Simulation summary

Q: What does ωB97X-D3(BJ) give for gaseous Ru(C4H6) (name: (butadiene)ruthenium)?
A: The charge on the Ru atom from Hirshfeld population analysis (HPA) is 0.34 e and the Hirshfeld charge on the butadiene ligand is -0.34 e.

Task: estimate the ωB97X-D3(BJ) result for gaseous RuO2F (name: fluorodioxoruthenium).
Answer: charge on the Ru atom from Hirshfeld population analysis (HPA) 0.78 e, Hirshfeld partial charge on each oxygen atom -0.26 e, charge on the F atom from Hirshfeld population analysis (HPA) -0.26 e, Hirshfeld spin population on the Ru atom 0.68, Hirshfeld spin population per O atom 0.11 and Hirshfeld spin population on the F atom 0.10

Q: What does ωB97X-D3(BJ) give for gaseous Ru(PhEt)(chd)⁻ (doublet, anion of: (1,3-cyclohexadiene)(ethylbenzene)ruthenium) (remark: the ion is at best metastable)?
A: The charge on the Ru atom from Hirshfeld population analysis (HPA) is 0.35 e, the Hirshfeld charge on the ethylbenzene ligand is -0.69 e, the Hirshfeld charge on the 1,3-cyclohexadiene ligand is -0.67 e, the Hirshfeld spin population on the Ru atom is 0.14, the Hirshfeld spin population on the ethylbenzene ligand is 0.80 and the Hirshfeld spin population on the 1,3-cyclohexadiene ligand is 0.06.

Q: What does ωB97X-D3(BJ) give for gaseous RuF3(NH2)⁻ (quartet, anion of: amidotrifluororuthenium)?
A: The charge on the Ru atom from Hirshfeld population analysis (HPA) is 0.45 e, the algebraically smallest Hirshfeld charge of an individual fluorine atom is -0.42 e, the most positive F net atomic charge by Hirshfeld partitioning is -0.38 e, the Hirshfeld charge of the amido ligand is -0.28 e, the Hirshfeld spin population on the Ru atom is 2.44 and the Hirshfeld spin population per F atom is 0.12.

Task: estimate the ωB97X-D3(BJ) result for gaseous Ru(PMe3)⁻ (doublet, anion of: (trimethylphosphine)ruthenium).
Answer: charge on the Ru atom from Hirshfeld population analysis (HPA) -0.73 e, Hirshfeld charge on the trimethylphosphine ligand -0.27 e, Hirshfeld spin population on the Ru atom 0.99 and Hirshfeld α − β electron population of the P(CH₃)₃ ligand 0.02

Q: What does ωB97X-D3(BJ) give for gaseous RuF⁺ (quintet, cation of: ruthenium monofluoride)?
A: The charge on the Ru atom from Hirshfeld population analysis (HPA) is 1.17 e, the charge on the F atom from Hirshfeld population analysis (HPA) is -0.17 e, the Hirshfeld spin population on the Ru atom is 3.62 and the Hirshfeld spin population on the F atom is 0.39.

Q: What does ωB97X-D3(BJ) give for gaseous RuCl⁺ (quintet, cation of: ruthenium monochloride)?
A: The charge on the Ru atom from Hirshfeld population analysis (HPA) is 0.98 e, the charge on the Cl atom from Hirshfeld population analysis (HPA) is 0.02 e, the Hirshfeld spin population on the Ru atom is 3.48 and the Hirshfeld spin population on the Cl atom is 0.52.

Task: estimate the ωB97X-D3(BJ) result for gaseous Ru(Me-amd) (name: (N,N'-dimethylacetamidinato)ruthenium) (remark: a ground state's spin is unsure).
Answer: charge on the Ru atom from Hirshfeld population analysis (HPA) 0.24 e, Hirshfeld charge on the N,N'-dimethylacetamidinato ligand -0.24 e, Hirshfeld spin population on the Ru atom 2.77 and Hirshfeld spin population on the N,N'-dimethylacetamidinato ligand 0.23

Task: estimate the ωB97X-D3(BJ) result for gaseous RuBr3⁻ (quintet, anion of: ruthenium tribromide).
Answer: charge on the Ru atom from Hirshfeld population analysis (HPA) 0.25 e, Hirshfeld partial charge on each bromine atom -0.42 e, Hirshfeld spin population on the Ru atom 3.26 and Hirshfeld spin population per Br atom 0.25

Task: estimate the ωB97X-D3(BJ) result for gaseous Ru(PhEt)(chd)⁺ (doublet, cation of: (1,3-cyclohexadiene)(ethylbenzene)ruthenium).
Answer: charge on the Ru atom from Hirshfeld population analysis (HPA) 0.41 e, Hirshfeld charge on the ethylbenzene ligand 0.41 e, Hirshfeld charge on the 1,3-cyclohexadiene ligand 0.19 e, Hirshfeld spin population on the Ru atom 0.64, Hirshfeld spin population on the ethylbenzene ligand 0.11 and Hirshfeld spin population on the 1,3-cyclohexadiene ligand 0.25

Task: estimate the ωB97X-D3(BJ) result for gaseous Ru(C4H6)(CO) (name: (butadiene)(carbonyl)ruthenium).
Answer: charge on the Ru atom from Hirshfeld population analysis (HPA) 0.32 e, Hirshfeld charge on the butadiene ligand -0.18 e and carbonyl ligand Hirshfeld charge q(CO) -0.15 e

Task: estimate the ωB97X-D3(BJ) result for gaseous RuCl3(OH) (name: trichloro(hydroxo)ruthenium).
Answer: charge on the Ru atom from Hirshfeld population analysis (HPA) 0.58 e, algebraically smallest Hirshfeld charge of an individual chlorine atom -0.20 e, most positive Cl net atomic charge by Hirshfeld partitioning -0.14 e and Hirshfeld charge on the OH ligand -0.10 e

Task: estimate the ωB97X-D3(BJ) result for gaseous RuS2 (name: ruthenium disulfide) (remark: a ground state's spin is unsure).
Answer: charge on the Ru atom from Hirshfeld population analysis (HPA) 0.33 e, Hirshfeld partial charge on each sulfur atom -0.17 e, Hirshfeld spin population on the Ru atom 1.47 and Hirshfeld spin population per S atom 0.27

Task: estimate the ωB97X-D3(BJ) result for gaseous RuF3⁻ (quintet, anion of: ruthenium trifluoride).
Answer: charge on the Ru atom from Hirshfeld population analysis (HPA) 0.38 e, Hirshfeld partial charge on each fluorine atom -0.46 e, Hirshfeld spin population on the Ru atom 3.44 and Hirshfeld spin population per F atom 0.19

Q: What does ωB97X-D3(BJ) give for gaseous Ru(EtCp)(dmpd)⁺ (doublet, cation of: (2,4-dimethylpentadienyl)(ethylcyclopentadienyl)ruthenium (DER))?
A: The charge on the Ru atom from Hirshfeld population analysis (HPA) is 0.47 e, the Hirshfeld group charge of the ethyl-substituted Cp ligand is 0.26 e, the Hirshfeld charge on the 2,4-dimethylpentadienyl ligand is 0.27 e, the Hirshfeld spin population on the Ru atom is 0.70, the Hirshfeld spin population on the ethylcyclopentadienyl ligand is 0.11 and the Hirshfeld spin population on the 2,4-dimethylpentadienyl ligand is 0.19.

Q: What does ωB97X-D3(BJ) give for gaseous Ru(allyl)I(CO)2 (name: (allyl)dicarbonyliodoruthenium)?
A: The charge on the Ru atom from Hirshfeld population analysis (HPA) is 0.34 e, the allyl ligand charge (Hirshfeld) is -0.02 e, the charge on the I atom from Hirshfeld population analysis (HPA) is -0.31 e, the least positive net Hirshfeld charge on one coordinated CO is -0.02 e and the most positive Hirshfeld charge on a single CO ligand is 0.00 e.

Task: estimate the ωB97X-D3(BJ) result for gaseous Ru(C2Me2)(CO)4 (name: (2-butyne)tetracarbonylruthenium).
Answer: charge on the Ru atom from Hirshfeld population analysis (HPA) 0.23 e, Hirshfeld charge on the 2-butyne ligand -0.11 e, least positive net Hirshfeld charge on one coordinated CO -0.07 e and most positive Hirshfeld charge on a single CO ligand 0.01 e

Q: What does ωB97X-D3(BJ) give for gaseous RuI(CO)⁺ (triplet, cation of: carbonyliodoruthenium)?
A: The charge on the Ru atom from Hirshfeld population analysis (HPA) is 0.69 e, the charge on the I atom from Hirshfeld population analysis (HPA) is 0.18 e, the carbonyl ligand Hirshfeld charge q(CO) is 0.12 e, the Hirshfeld spin population on the Ru atom is 1.74, the Hirshfeld spin population on the I atom is 0.28 and the carbonyl ligand Hirshfeld spin population is -0.02.

Q: What does ωB97X-D3(BJ) give for gaseous Ru(C4H6)(CO)⁻ (doublet, anion of: (butadiene)(carbonyl)ruthenium)?
A: The charge on the Ru atom from Hirshfeld population analysis (HPA) is 0.09 e, the Hirshfeld charge on the butadiene ligand is -0.67 e, the carbonyl ligand Hirshfeld charge q(CO) is -0.42 e, the Hirshfeld spin population on the Ru atom is 0.80, the Hirshfeld spin population on the butadiene ligand is 0.09 and the carbonyl ligand Hirshfeld spin population is 0.11.